Simulation summary

aqueous Si–C hydrolysis by H2O in SiC or SiCO modeled as a Si(OH)<sub>3</sub>-CH<sub>2</sub>Si(OH)<sub>3</sub> cluster, model with 3 extra explicit waters, reacting associatively in pure water
functional: LC-ωPBE-D3(BJ)/SMD//B3LYP-D4
remark: this method missed its lab check
Gibbs energy barrier at 25 °C (largest rise from the reactants or any minimum reached first): 181.0 kJ/mol
log10 of the Eyring rate per bond in s⁻¹ (25 °C, in pure water): -18.9

baddeleyite (zirconium oxide), tin substitutional on zirconium, spin state with total moment 1 μB for defect charge -1 and 0 μB for defect charge -2
functional: DFT-HSE06
remark: one charge is never the lowest (negative U)
mass-weighted displacement ΔQ between the charge states (-1/-2): 1.97 amu^½ Å
largest displacement of an atom between the charge states (-1/-2): 0.19 Å

monoclinic HfO2 in P21/c, P on O's site, threefold O site, charge +1, P relaxed off the site, like an interstitial beside a vacancy, no free-carrier scattering, 1e20 defects/cm³
functional: PBEsol (partly with r2SCAN force constants) + T-matrix and Boltzmann transport
remark: the same calculation in r2SCAN missed its lab check on dopants that give free carriers; the defect's scattering is probably a little low; the host's anharmonic force constants fit less well than usual
mean phonon-defect scattering rate (1.5 THz): 11 ns⁻¹
mean phonon-defect scattering rate (2 THz): 46 ns⁻¹
mean phonon-defect scattering rate (3 THz): 76 ns⁻¹
mean phonon-defect scattering rate (4 THz): 85 ns⁻¹
mean phonon-defect scattering rate (6 THz): 130 ns⁻¹
mean phonon-defect scattering rate (8 THz): 120 ns⁻¹

zircon-type hafnium orthosilicate, complex of a fluorine substitutional on oxygen and an oxygen vacancy, defect charge of -1
functional: DFT-r2SCAN
remark: such values missed their lab check, which had only other elements; the frozen core may make Hf's shifts 10 to 20% too large
initial-state Hf 4f binding-energy shift from the perfect crystal (one atom 1.8 Å from the defect's centre): -0.43 eV
initial-state Hf 4f binding-energy shift from the perfect crystal (one atom 3.3 Å from the defect's centre): -0.20 eV
initial-state Hf 4f binding-energy shift from the perfect crystal (one atom 3.4 Å from the defect's centre): -0.15 eV

wurtzite zinc(II) oxide, rhodium substitutional on zinc, neutral defect with 3 unpaired electrons, concentration 1 × 10²⁰ cm⁻³
functional: PBEsol (partly with r2SCAN force constants) + T-matrix and Boltzmann transport
remark: the same calculation in r2SCAN missed its lab check; leaves out scattering by the defect's spin or reorientation; the longest shear waves are probably too slow
mean phonon-defect scattering rate from the mass change alone (0.5 THz): 0.0043 ns⁻¹
mean phonon-defect scattering rate from the mass change alone (1 THz): 0.072 ns⁻¹

hydroxylated (101) face of α-cristobalite SiO<sub>2</sub> with 4.9 OH nm⁻² present as single silanols, band of the O-H stretch of weakly hydrogen-bonded OH bonded to Si (the lower in wavenumber of 2 such; one mode per cell) at the reacting site before the step O-SiMe3* + SiCl4 → O-SiCl3* + SiMe3Cl (earlier: SiMe3(NMe2) binds at O-H and loses NMe2 as HNMe2), 1.6 nm² supercell
functional: HSE06-D3(BJ)
remark: such values missed their lab check in r2SCAN+rVV10
harmonic wavenumber: 3795 cm-1

polar o-phase (Pca21) ZrO<sub>2</sub> (001) layer between two grounded Co-terminated CoSi<sub>2</sub> (001) contacts, 8 cation planes thick, fluorite-type CoSi2 strained to fit the film, abrupt single-domain model, polarization counted from cubic fluorite, polarized from bottom to top, with one O moved from the film's outermost layer into the electrode at the bottom interface, one per 53 Å², neutral cell, planes counted from the interface that the polarization points away from
functional: r2SCAN+rVV10
remark: not checked against measurements
density of states at the Fermi level in cation plane 7: 0.0094 per eV per cation
density of states at the Fermi level in cation plane 8: 0.13 per eV per cation

single In-for-Ti substitution 1.1 Å under the mixed Si–Ti termination of Ti<sub>5</sub>Si<sub>3</sub>(0001)
functional: rev-vdW-DF2
height of In above the clean surface's top atoms: -0.80 Å
displacement of In from the lattice site: 0.33 Å
distance from In to the nearest Si: 2.61 Å
distance from In to the nearest Ti: 2.93 Å
Bader charge of In: 0.09 e
largest displacement of a host atom: 0.19 Å